GeSiAs2 (space group Pm, monoclinic) by r²SCAN, of the electrons alone, at long wavelengths → refractive index 2.254, birefringence 0.491
TiV4C5 (space group R-3m, rhombohedral), spin-orbit: if heavy by r2SCAN → logarithmic average phonon frequency ω_log in r2SCAN, including any spin-orbit correction 29.4 meV, clean-limit λL (r2SCAN, SOC-corrected where applicable) 68 nm, clean-limit coherence length (r2SCAN, with any SOC correction) 29 nm, r2SCAN pairing gap variation over the Fermi surface, with spin-orbit correction if any 66 %, electron–phonon coupling constant times mean square phonon energy (r2SCAN, including any spin–orbit correction) 1180 meV²